DFT results

Formula  Symmetry  System  Method  Remark  Result
intermetallic Ta4Mo2ZnGa3  Amm2  -  DFT-PBEsol  -  N(E) within ~0.4 eV of EF 0.334 states/eV per atom
Ni2InTe (nickel indium telluride)  Pbcm  (010) slab, 10.2 Å film  HSE12  -  work function 4.43 eV
intermetallic SrScIn  -  slab model of the (100) surface, about 7 Å thick (on the ordered crystal's own axes), with Mg for the outermost In  HSEsol  -  N(E) within ~0.2 eV of EF 0.826 states/eV per atom
HfZrSnN (hafnium zirconium tin nitride)  P-6m2  neutral Hf-site vacancy, 32-atom cell  DFT-r2SCAN  -  mean outward NN displacement Δr around the defect 0.070 Å; maximum displacement of a host atom from its unrelaxed position 0.092 Å
Hf2ZrSnSe8 (hafnium zirconium tin selenide)  P2/m  Sb at the Se position (site 3 of 4), 1 in 16  MS0  doubtful: it includes the strain energy of another functional's geometry  substitution energy E_sub 1.67 eV
(100) intermetallic ZrIrCu surface  Cmcm  6.3 Å film  DFT-HSE06  -  N(E) within ~0.2 eV of EF 0.465 states/eV per atom
TiAlMo12  P2/m  -  mBEEF  doubtful: it includes the strain energy of another functional's geometry  enthalpy of mixing ΔH_mix from the R-3m end members TiMo6 and AlMo6 1.723 meV per atom
(110) intermetallic Pt3AgGa2 surface  P4/mmm  4.0 Å film  PET-MAD-S 1.6 (machine-learned potential)  -  E_surf 1.27 J m-2